Relaxed structures from a DFT study of Mo on Si's site at the C core of the Frank partial of vacancy type in SiC (P63mc)

They can include metastable forms and reference structures, such as a clean host or a free molecule. Learned potentials proposed many of the starting structures, and made any amorphous part.

The defect in the dipole's cell (C360MoSi359, net moment 2 μB), relaxed in r2SCAN:
720
Lattice="15.9459 -19.0004 0.0069 16.0182 19.0004 0.1043 0 0 12.3107" pbc="T T T"
C 15.935 -9.072 0.032
Si 19.472 -8.43 0.05
C 14.196 -6.488 0.049
C 21.251 -8.989 0.053
C 19.48 -6.542 0.072
Si 15.982 -5.929 0.068
Si 21.235 -5.862 0.075
C 16.03 -4.058 0.103
C 21.252 -3.997 0.094
C 10.712 -3.717 0.063
Si 17.794 -3.436 0.109
Si 12.549 -3.338 0.1
C 17.872 -1.563 0.149
C 8.994 2.893 0.114
Si 10.738 3.758 0.149
Si 21.248 3.989 0.146
C 10.693 5.614 0.114
Si 7.118 5.766 0.066
C 21.275 5.85 0.107
C 16.01 5.93 0.122
Si 12.46 6.379 0.117
Si 17.77 6.57 0.115
C 7.126 7.669 0.063
C 12.47 8.257 0.096
C 17.768 8.462 0.091
Si 10.662 8.688 0.086
Si 15.991 9.078 0.091
C 10.664 10.568 0.065
C 12.687 -1.51 0.183
Si 10.974 -0.869 0.223
Si 16.131 -0.935 0.158
Si 21.358 -0.913 0.15
C 16.122 0.93 0.19
Si 14.386 1.55 0.202
Si 19.538 1.551 0.22
C 14.293 3.41 0.158
C 19.492 3.421 0.155
Si 16.031 4.057 0.15
C 11.019 0.92 0.283
C 21.274 0.916 0.303
Si 9.191 1.048 0.334
Mo 6.561 0.301 1.128
C 25.257 0.461 1.347
C 7.999 -3.346 1.411
Si 4.454 -2.301 1.431
C 4.447 -0.386 1.385
Si 0.788 0.323 1.432
C 16.783 -16.752 1.475
C 18.618 -14.194 1.526
C 13.233 -14.038 1.503
Si 15.032 -13.488 1.516
C 15.042 -11.569 1.545
C 9.73 -11.101 1.519
Si 13.286 -10.823 1.538
C 7.945 -8.392 1.502
Si 11.515 -8.151 1.539
C 6.163 -5.685 1.48
Si 7.971 -5.246 1.464
C 2.623 -2.914 1.451
Si 24.228 -1.103 1.539
C 30.89 -0.306 1.541
Si 27.185 0.531 1.481
C 6.366 2.463 1.509
Si 2.666 2.881 1.479
Si 20.403 -13.5 1.554
C 20.4 -11.574 1.577
Si 18.606 -10.99 1.564
C 18.597 -9.091 1.582
C 13.266 -8.931 1.555
C 23.925 -8.74 1.602
Si 16.829 -8.454 1.578
Si 22.118 -8.3 1.597
C 16.844 -6.565 1.603
C 22.117 -6.433 1.611
C 11.521 -6.269 1.556
Si 18.609 -5.934 1.614
Si 13.34 -5.834 1.59
Si 23.865 -5.708 1.601
C 18.646 -4.061 1.641
C 13.398 -3.984 1.635
C 23.843 -3.888 1.598
Si 15.182 -3.417 1.647
Si 20.396 -3.403 1.642
Si 9.814 -3.029 1.602
Si 25.497 -2.975 1.593
C 29.108 -2.933 1.568
C 27.365 2.521 1.564
Si 29.187 3.026 1.578
Si 8.043 3.37 1.632
Si 23.877 3.799 1.578
C 8.044 5.261 1.619
C 23.932 5.645 1.589
Si 25.754 6.002 1.603
Si 9.783 6.116 1.645
Si 20.414 6.507 1.643
C 9.8 7.995 1.628
Si 7.983 8.383 1.606
C 15.123 8.423 1.634
C 20.417 8.388 1.622
Si 23.994 8.719 1.609
Si 13.33 8.944 1.631
Si 18.654 9.075 1.626
C 13.32 10.843 1.608
C 18.64 10.973 1.607
Si 11.511 11.302 1.602
Si 22.2 11.408 1.604
Si 16.856 11.631 1.605
C 11.496 13.216 1.59
C 16.838 13.551 1.585
Si 13.217 14.089 1.582
Si 18.635 14.169 1.58
Si 14.971 16.755 1.557
C 15.274 -1.553 1.694
C 20.49 -1.542 1.683
Si 13.546 -0.916 1.717
Si 18.731 -0.936 1.692
C 13.556 0.927 1.748
C 18.694 0.928 1.749
Si 16.957 1.562 1.728
C 11.678 3.324 1.7
C 16.895 3.438 1.693
C 22.092 3.359 1.69
Si 13.41 3.991 1.692
Si 18.641 4.055 1.689
C 13.372 5.843 1.661
C 18.64 5.93 1.658
Si 15.126 6.537 1.657
C 9.922 -1.189 1.776
Si 11.815 1.509 1.795
Si 22.167 1.514 1.881
C 8.705 -0.123 2.065
C 7.321 -0.661 2.695
Si 24.478 1.275 2.833
Si 7.178 -2.583 2.926
Si 3.556 0.299 2.921
C 14.04 -16.691 3.008
Si 15.873 -16.098 3.019
Si 12.382 -13.299 3.046
Si 8.848 -7.858 3.042
C 8.834 -5.961 3.023
Si 5.307 -4.962 3.013
C 5.34 -3.024 2.979
C 1.703 -0.325 2.968
C 28.057 -0.27 3.042
C 3.588 2.243 3.009
Si 5.399 2.954 3.039
C 15.913 -14.171 3.051
Si 17.713 -13.553 3.067
C 17.717 -11.633 3.097
C 12.384 -11.385 3.072
Si 15.942 -10.968 3.089
Si 21.262 -10.875 3.126
Si 10.637 -10.572 3.061
C 15.935 -9.072 3.11
C 21.251 -8.988 3.131
C 10.601 -8.682 3.072
Si 14.179 -8.367 3.101
Si 19.472 -8.43 3.128
Si 24.799 -8.036 3.142
C 14.197 -6.488 3.126
C 19.48 -6.542 3.149
C 24.8 -6.166 3.139
Si 15.982 -5.929 3.145
Si 10.661 -5.578 3.095
Si 26.521 -5.266 3.136
C 10.707 -3.712 3.141
Si 22.991 -3.315 3.137
C 26.492 -3.336 3.129
Si 28.157 -2.333 3.102
C 23.155 -1.419 3.111
Si 29.959 0.355 3.077
C 24.697 3.093 3.095
Si 26.543 3.324 3.113
C 5.376 4.908 3.095
C 26.601 5.246 3.137
Si 7.117 5.766 3.147
Si 23.074 6.327 3.14
C 7.126 7.669 3.145
C 23.076 8.201 3.147
C 10.664 10.568 3.144
C 21.302 10.841 3.146
C 15.974 10.98 3.148
Si 14.174 11.553 3.144
Si 19.536 11.581 3.143
C 14.146 13.494 3.124
C 19.524 13.498 3.123
Si 15.927 14.187 3.12
C 15.9 16.115 3.1
Si 17.724 16.749 3.088
Si 21.235 -5.862 3.153
C 16.031 -4.058 3.18
C 21.253 -3.997 3.172
Si 17.794 -3.436 3.186
Si 12.547 -3.339 3.176
C 17.871 -1.563 3.226
Si 16.131 -0.935 3.234
Si 21.358 -0.913 3.228
C 8.988 2.877 3.19
C 14.293 3.41 3.235
C 19.492 3.421 3.232
Si 10.733 3.753 3.227
Si 21.248 3.989 3.224
Si 16.031 4.057 3.228
C 10.69 5.611 3.192
C 21.275 5.85 3.184
C 16.01 5.93 3.2
Si 12.459 6.378 3.195
Si 17.77 6.57 3.193
C 12.469 8.256 3.174
C 17.768 8.462 3.169
Si 10.661 8.688 3.165
Si 21.32 8.952 3.157
Si 15.991 9.078 3.169
C 12.678 -1.511 3.253
Si 10.963 -0.876 3.297
C 16.121 0.93 3.265
Si 14.384 1.55 3.276
Si 19.539 1.551 3.298
C 11.023 0.913 3.353
C 21.275 0.916 3.38
Si 9.206 1.034 3.458
Si 6.307 0.238 4.317
C 4.473 -0.361 4.44
C 25.257 0.461 4.425
Si 7.971 -5.246 4.548
C 8 -3.347 4.499
C 2.624 -2.905 4.527
Si 4.452 -2.313 4.503
Si 0.781 0.323 4.51
C 16.78 -16.752 4.553
C 18.616 -14.196 4.604
C 13.233 -14.038 4.581
Si 15.031 -13.488 4.594
Si 20.401 -13.5 4.635
C 15.042 -11.569 4.622
C 9.73 -11.101 4.597
Si 18.605 -10.99 4.643
Si 13.286 -10.824 4.615
C 13.266 -8.931 4.633
C 7.945 -8.393 4.581
Si 11.515 -8.151 4.616
C 11.521 -6.268 4.633
C 6.163 -5.685 4.559
C 29.108 -2.933 4.646
Si 24.228 -1.103 4.617
C 30.886 -0.306 4.621
Si 27.184 0.531 4.559
C 6.34 2.297 4.562
C 27.364 2.521 4.642
Si 2.663 2.88 4.552
Si 14.97 16.755 4.635
C 20.398 -11.574 4.659
C 18.597 -9.091 4.66
C 23.925 -8.742 4.68
Si 16.829 -8.454 4.655
Si 22.118 -8.301 4.675
C 16.844 -6.566 4.68
C 22.118 -6.433 4.689
Si 18.61 -5.935 4.691
Si 13.34 -5.833 4.667
Si 23.866 -5.708 4.679
C 18.646 -4.062 4.718
C 13.398 -3.983 4.71
C 23.843 -3.888 4.676
Si 15.182 -3.418 4.723
Si 20.396 -3.403 4.719
Si 9.815 -3.019 4.685
Si 25.497 -2.975 4.671
Si 29.187 3.026 4.656
Si 8.035 3.314 4.707
Si 23.877 3.799 4.656
C 8.029 5.225 4.696
C 23.932 5.645 4.667
C 13.371 5.841 4.739
C 18.64 5.93 4.735
Si 25.754 6.001 4.68
Si 9.777 6.102 4.723
Si 15.125 6.536 4.735
Si 20.414 6.506 4.721
C 9.797 7.986 4.705
Si 7.982 8.381 4.685
C 15.123 8.422 4.712
C 20.417 8.388 4.701
Si 23.993 8.719 4.688
Si 13.33 8.943 4.709
Si 18.654 9.075 4.704
C 13.319 10.842 4.687
C 18.64 10.973 4.687
Si 11.511 11.301 4.681
Si 22.2 11.407 4.682
Si 16.857 11.632 4.683
C 11.496 13.216 4.668
C 16.839 13.554 4.663
Si 13.217 14.089 4.66
Si 18.636 14.17 4.657
C 15.272 -1.553 4.769
C 20.49 -1.542 4.76
Si 13.544 -0.916 4.791
Si 18.731 -0.936 4.768
C 13.56 0.926 4.822
C 18.694 0.928 4.825
Si 16.957 1.562 4.804
C 11.677 3.32 4.775
C 16.895 3.438 4.77
C 22.092 3.359 4.767
Si 13.409 3.99 4.769
Si 18.641 4.055 4.767
C 9.938 -1.182 4.869
Si 11.819 1.504 4.869
Si 22.166 1.514 4.959
C 8.756 -0.066 5.113
C 7.276 -0.556 5.676
Si 24.477 1.275 5.911
Si 7.178 -2.516 5.981
C 1.712 -0.325 6.041
Si 3.555 0.305 6.007
C 14.039 -16.692 6.086
Si 15.873 -16.098 6.097
C 15.912 -14.172 6.129
Si 17.711 -13.554 6.145
Si 12.382 -13.298 6.124
C 12.384 -11.385 6.15
Si 10.637 -10.572 6.139
C 10.601 -8.682 6.149
Si 8.848 -7.858 6.12
C 8.836 -5.961 6.101
Si 5.313 -4.953 6.089
C 5.345 -3.007 6.052
C 28.056 -0.27 6.121
C 3.583 2.238 6.086
Si 5.398 2.915 6.112
C 17.716 -11.634 6.175
Si 15.942 -10.969 6.167
Si 21.263 -10.878 6.203
C 15.936 -9.073 6.187
C 21.253 -8.991 6.21
Si 14.179 -8.367 6.178
Si 19.473 -8.431 6.205
Si 24.799 -8.037 6.22
C 14.197 -6.489 6.203
C 19.481 -6.543 6.227
C 24.8 -6.167 6.217
Si 15.983 -5.929 6.222
Si 21.236 -5.863 6.23
Si 10.663 -5.577 6.171
Si 26.521 -5.266 6.214
C 21.252 -3.997 6.25
C 10.711 -3.712 6.218
Si 22.99 -3.315 6.214
C 26.492 -3.336 6.207
Si 28.157 -2.332 6.18
C 23.154 -1.418 6.188
Si 29.957 0.356 6.156
C 24.697 3.093 6.173
Si 26.543 3.324 6.191
C 5.381 4.878 6.162
C 26.601 5.246 6.215
Si 7.116 5.751 6.223
Si 23.074 6.327 6.218
C 7.126 7.659 6.221
C 23.076 8.201 6.225
C 17.768 8.462 6.247
Si 10.66 8.684 6.242
Si 21.32 8.953 6.235
Si 15.991 9.078 6.247
C 10.663 10.565 6.222
C 21.303 10.842 6.224
C 15.974 10.981 6.226
Si 14.175 11.553 6.221
Si 19.538 11.584 6.221
C 14.147 13.494 6.202
C 19.528 13.504 6.2
Si 15.928 14.188 6.198
C 15.901 16.117 6.177
Si 17.725 16.75 6.168
C 16.032 -4.059 6.256
Si 17.795 -3.436 6.263
Si 12.55 -3.339 6.254
C 17.873 -1.564 6.301
C 12.69 -1.512 6.333
Si 16.133 -0.935 6.309
Si 21.357 -0.913 6.305
C 16.123 0.93 6.341
C 8.987 2.867 6.271
C 14.293 3.409 6.312
C 19.491 3.421 6.31
Si 10.733 3.748 6.303
Si 21.248 3.989 6.302
Si 16.031 4.056 6.305
C 10.689 5.606 6.269
C 21.275 5.849 6.262
C 16.01 5.929 6.277
Si 12.458 6.376 6.273
Si 17.77 6.57 6.271
C 12.468 8.254 6.252
Si 10.978 -0.872 6.377
C 11.041 0.917 6.435
Si 14.387 1.55 6.352
Si 19.537 1.551 6.375
C 21.274 0.916 6.458
Si 9.222 1.026 6.54
Si 6.346 0.234 7.372
C 4.489 -0.357 7.51
C 25.257 0.461 7.503
C 16.782 -16.753 7.631
C 6.167 -5.678 7.635
Si 7.973 -5.231 7.618
C 8.003 -3.323 7.561
C 2.628 -2.902 7.605
Si 4.457 -2.308 7.58
Si 0.787 0.324 7.589
Si 27.184 0.531 7.637
C 6.347 2.289 7.642
Si 2.663 2.878 7.633
C 18.617 -14.199 7.681
C 13.232 -14.038 7.658
Si 15.031 -13.488 7.672
Si 20.405 -13.515 7.709
C 15.041 -11.57 7.7
C 20.401 -11.585 7.733
C 9.73 -11.101 7.674
Si 18.607 -10.994 7.72
Si 13.286 -10.824 7.693
C 18.598 -9.094 7.738
C 13.267 -8.932 7.71
Si 16.83 -8.456 7.733
C 7.944 -8.393 7.658
Si 11.516 -8.151 7.693
C 11.524 -6.27 7.709
Si 13.342 -5.834 7.744
Si 25.496 -2.975 7.749
C 29.109 -2.933 7.724
Si 24.227 -1.103 7.695
C 30.891 -0.306 7.698
C 27.364 2.521 7.72
Si 29.187 3.026 7.734
Si 23.877 3.799 7.733
C 23.932 5.645 7.745
C 11.496 13.216 7.746
C 16.841 13.555 7.741
Si 13.217 14.089 7.738
Si 18.639 14.173 7.735
Si 14.971 16.755 7.714
C 23.925 -8.744 7.757
Si 22.119 -8.301 7.753
C 16.844 -6.566 7.758
C 22.118 -6.433 7.766
Si 18.61 -5.935 7.769
Si 23.866 -5.708 7.757
C 18.646 -4.062 7.796
C 13.402 -3.985 7.787
C 23.843 -3.888 7.754
Si 15.185 -3.418 7.8
Si 20.396 -3.403 7.797
Si 9.821 -3.016 7.759
C 15.282 -1.554 7.845
C 20.489 -1.542 7.838
Si 18.73 -0.937 7.846
Si 8.036 3.31 7.785
C 16.894 3.438 7.848
C 22.091 3.359 7.845
Si 13.41 3.991 7.847
Si 18.64 4.055 7.844
C 8.028 5.221 7.774
C 13.372 5.841 7.816
C 18.64 5.93 7.813
Si 25.754 6.002 7.758
Si 9.777 6.099 7.8
Si 15.126 6.537 7.812
Si 20.414 6.507 7.799
C 9.797 7.983 7.783
Si 7.982 8.378 7.761
C 15.123 8.423 7.79
C 20.417 8.389 7.778
Si 23.993 8.719 7.765
Si 13.329 8.942 7.786
Si 18.655 9.076 7.782
C 13.32 10.842 7.764
C 18.641 10.975 7.764
Si 11.511 11.301 7.758
Si 22.203 11.411 7.759
Si 16.858 11.633 7.761
C 9.956 -1.183 7.946
Si 13.557 -0.917 7.867
C 13.571 0.926 7.901
C 18.693 0.928 7.904
Si 11.833 1.508 7.946
Si 16.956 1.562 7.882
C 11.679 3.322 7.853
Si 22.166 1.514 8.036
C 8.767 -0.077 8.181
C 7.293 -0.565 8.734
Si 24.477 1.275 8.989
C 5.351 -3.005 9.128
Si 7.186 -2.516 9.055
C 1.719 -0.324 9.118
Si 3.567 0.304 9.087
C 14.04 -16.691 9.164
Si 15.874 -16.098 9.176
C 15.913 -14.172 9.207
Si 17.712 -13.555 9.223
Si 12.382 -13.298 9.202
C 12.384 -11.385 9.227
Si 15.942 -10.969 9.244
Si 10.637 -10.572 9.216
C 10.602 -8.681 9.226
Si 8.849 -7.857 9.195
C 8.838 -5.96 9.172
Si 10.666 -5.579 9.246
Si 5.316 -4.95 9.167
C 28.057 -0.269 9.198
Si 29.959 0.356 9.233
C 3.587 2.237 9.166
Si 5.402 2.907 9.195
C 5.383 4.874 9.242
Si 17.729 16.751 9.247
C 17.716 -11.635 9.251
Si 21.263 -10.878 9.278
C 15.936 -9.073 9.265
C 21.252 -8.991 9.286
Si 14.179 -8.367 9.256
Si 19.473 -8.431 9.283
Si 24.799 -8.037 9.296
C 14.197 -6.488 9.282
C 19.481 -6.543 9.305
C 24.8 -6.167 9.294
Si 15.982 -5.929 9.3
Si 21.236 -5.863 9.308
Si 26.521 -5.266 9.291
C 16.031 -4.058 9.335
C 21.252 -3.997 9.327
C 10.719 -3.717 9.29
Si 17.794 -3.436 9.342
Si 12.556 -3.34 9.329
Si 22.99 -3.314 9.292
C 26.492 -3.336 9.284
Si 28.158 -2.332 9.258
C 23.154 -1.418 9.266
C 24.697 3.093 9.251
Si 26.543 3.324 9.269
C 26.601 5.246 9.293
C 10.689 5.606 9.347
Si 7.116 5.752 9.3
C 21.275 5.849 9.34
Si 23.074 6.327 9.295
Si 17.77 6.57 9.348
C 7.126 7.66 9.298
C 23.076 8.201 9.302
C 12.468 8.255 9.329
C 17.768 8.463 9.325
Si 10.66 8.684 9.319
Si 21.321 8.954 9.312
Si 15.992 9.079 9.324
C 10.664 10.565 9.298
C 21.304 10.844 9.301
C 15.974 10.982 9.303
Si 14.175 11.554 9.299
Si 19.539 11.585 9.299
C 14.148 13.495 9.28
C 19.53 13.506 9.278
Si 15.929 14.189 9.276
C 15.904 16.118 9.255
C 17.872 -1.564 9.381
C 12.708 -1.516 9.406
Si 11.005 -0.874 9.445
Si 16.132 -0.935 9.39
Si 21.357 -0.913 9.383
C 16.123 0.93 9.423
Si 14.387 1.549 9.434
C 8.989 2.864 9.351
C 14.293 3.409 9.391
C 19.491 3.421 9.388
Si 10.735 3.748 9.381
Si 21.248 3.989 9.379
Si 16.032 4.056 9.383
C 16.01 5.929 9.355
Si 12.458 6.376 9.35
C 11.055 0.916 9.507
C 21.274 0.916 9.536
Si 19.537 1.551 9.453
Si 9.241 1.024 9.599
Si 6.355 0.217 10.445
C 8.016 -3.342 10.63
C 4.502 -0.362 10.592
C 25.257 0.461 10.58
C 16.784 -16.752 10.709
C 13.233 -14.038 10.736
Si 15.031 -13.488 10.75
C 7.946 -8.392 10.734
C 6.168 -5.679 10.712
Si 7.978 -5.241 10.692
C 2.631 -2.902 10.683
Si 4.463 -2.309 10.66
Si 0.79 0.324 10.667
Si 27.185 0.531 10.714
C 6.355 2.289 10.738
Si 2.667 2.878 10.715
C 18.618 -14.197 10.758
Si 20.402 -13.503 10.782
C 15.042 -11.569 10.778
C 20.399 -11.576 10.806
C 9.73 -11.101 10.752
Si 18.606 -10.99 10.796
Si 13.286 -10.824 10.77
C 18.597 -9.091 10.815
C 13.267 -8.931 10.788
C 23.925 -8.741 10.834
Si 16.829 -8.454 10.811
Si 22.118 -8.301 10.83
Si 11.515 -8.151 10.771
C 16.844 -6.565 10.836
C 22.117 -6.433 10.844
C 11.522 -6.269 10.788
Si 18.609 -5.934 10.847
Si 13.341 -5.833 10.823
Si 23.866 -5.708 10.834
C 23.843 -3.888 10.831
Si 9.834 -3.026 10.829
Si 25.497 -2.975 10.826
C 29.109 -2.932 10.801
Si 24.227 -1.102 10.772
C 30.891 -0.305 10.774
C 27.365 2.521 10.798
Si 29.187 3.026 10.812
Si 23.877 3.799 10.811
C 23.932 5.645 10.822
Si 25.754 6.002 10.836
Si 7.982 8.381 10.838
Si 23.994 8.72 10.842
C 13.32 10.843 10.841
C 18.641 10.975 10.841
Si 11.511 11.302 10.835
Si 22.202 11.411 10.837
Si 16.858 11.633 10.838
C 11.496 13.216 10.823
C 16.842 13.556 10.818
Si 13.217 14.09 10.815
Si 18.64 14.174 10.813
Si 14.972 16.756 10.791
C 18.646 -4.062 10.874
C 13.399 -3.984 10.868
Si 15.183 -3.418 10.88
Si 20.396 -3.403 10.875
C 15.277 -1.553 10.928
C 20.489 -1.542 10.916
Si 18.73 -0.936 10.925
Si 8.038 3.32 10.864
C 11.679 3.323 10.933
C 16.894 3.438 10.926
C 22.091 3.359 10.923
Si 13.411 3.991 10.925
Si 18.64 4.055 10.922
C 8.029 5.228 10.85
C 13.372 5.842 10.893
C 18.64 5.93 10.891
Si 9.778 6.103 10.878
Si 15.126 6.537 10.89
Si 20.414 6.507 10.876
C 9.797 7.986 10.86
C 15.123 8.423 10.867
C 20.417 8.389 10.855
Si 13.33 8.943 10.863
Si 18.655 9.076 10.859
C 9.998 -1.197 11.001
Si 13.55 -0.917 10.951
C 13.563 0.925 10.985
C 18.694 0.928 10.982
Si 11.824 1.508 11.03
Si 16.956 1.562 10.961
Si 22.166 1.514 11.114
C 8.817 -0.125 11.217
C 7.407 -0.635 11.713
Si 7.194 -2.55 12.123
Si 24.478 1.275 12.066
C 14.04 -16.691 12.241
Si 5.314 -4.952 12.245
C 5.352 -3.007 12.207
C 1.716 -0.324 12.192
Si 3.584 0.3 12.185
C 3.593 2.243 12.247
Si 15.874 -16.098 12.253
C 15.914 -14.171 12.284
Si 17.713 -13.553 12.3
Si 12.382 -13.298 12.279
C 17.717 -11.633 12.329
C 12.384 -11.385 12.305
Si 15.942 -10.968 12.322
Si 10.637 -10.572 12.294
C 10.602 -8.682 12.304
Si 14.178 -8.367 12.334
Si 8.848 -7.858 12.274
C 8.836 -5.962 12.252
Si 10.663 -5.58 12.327
Si 28.158 -2.332 12.335
C 23.154 -1.419 12.344
C 28.058 -0.269 12.275
Si 29.96 0.356 12.31
Si 5.401 2.948 12.282
C 24.697 3.093 12.328
Si 26.543 3.324 12.346
C 5.377 4.907 12.311
C 15.903 16.117 12.332
Si 17.73 16.751 12.326
Si 21.262 -10.875 12.355
Si 24.799 -8.036 12.374
C 24.8 -6.166 12.372
Si 26.521 -5.266 12.368
Si 22.991 -3.315 12.37
C 26.492 -3.336 12.362
C 26.601 5.246 12.37
Si 23.074 6.328 12.373
C 23.076 8.201 12.38
Si 21.32 8.953 12.39
C 21.303 10.842 12.377
C 15.974 10.98 12.38
Si 14.175 11.554 12.376
Si 19.538 11.584 12.376
C 14.147 13.495 12.357
C 19.529 13.504 12.356
Si 15.929 14.188 12.354
